Calculated properties

Crystal, Space group, System, Theory, Remark, Highest zone-center phonon frequency [cm⁻¹]
KCdSbCl6, "P312, #149", under biaxial strain of -1% in the (0001) plane, HSE06, without LO-TO splitting, 252
Hf3TiRh2, "P4mm, #99", -, PET-OMAD-S (machine-learned potential), without LO-TO splitting, 254
Si4GeSn3, "Pmm2, #25", "+1.6% biaxial strain in (010), no Poisson relaxation", r²SCAN, without LO-TO splitting, 415
Rb2AgIrCl6, "I4/m, #87", -, PBEsol, without LO-TO splitting, 329
Na2AcBiSe4, "P2/m, #10", -, HSE06, without LO-TO splitting, 168
Ni5GaAs, P4/mmm, -, SevenNet-l3i5 (machine-learned potential), without LO-TO splitting, 274
chalcopyrite CuTlTe2, -, -, LDA, without LO-TO splitting, 193
InGa3As4, "Pmm2, #25", under biaxial strain of +1% in the (010) plane, r²SCAN, without LO-TO splitting, 260
LaAg4In2, "I4/mmm, #139", -, PET-MAD-S 1.6 (machine-learned potential), without LO-TO splitting, 204
Ag2CdGeS4, "I-42m, #121", -, PBEsol, without LO-TO splitting, 364
Pb3Sn2S4Se, R3m, -0.8% biaxial strain in the (0001) plane, r²SCAN, without LO-TO splitting, 236
RbSbO2, "C2/c, #15", -, r²SCAN, without LO-TO splitting, 626
PNO, "P32, #145", -, r²SCAN, without LO-TO splitting, 1347
Ti2Ir, "I4/mmm, #139", -, PBEsol, without LO-TO splitting, 359
laitakarite (Bi4Se3), R-3m, +2% biaxial strain in the (0001) plane, r2SCAN+D3(BJ), without LO-TO splitting, 160
Mg3ZnGe8, "R-3m, #166", -, r²SCAN, without LO-TO splitting, 283
Ag2RbPS4, "I-42m, #121", -, PBEsol, without LO-TO splitting, 515
D022 VAl3, "I4/mmm, #139", +6.75% shear deformation between [100] and [001], PBEsol, without LO-TO splitting, 396
As2SSe2, "R-3m, #166", under biaxial strain of -3% in the (0001) plane, r2SCAN+D3(BJ), without LO-TO splitting, 286
L10 NiPd, P4/mmm, -, HSE06, without LO-TO splitting, 225
Y2NiZnSi2, "Pmm2, #25", under 10 GPa pressure, PET-OMat-S (machine-learned potential), without LO-TO splitting, 391
Li2MgSnS4, "P2/m, #10", -, PBEsol, without LO-TO splitting, 356
Sc6Sb2PS3, "C2/m, #12", -, PBEsol, without LO-TO splitting, 320
gamma-TiAl, P4/mmm, -, LDA, without LO-TO splitting, 319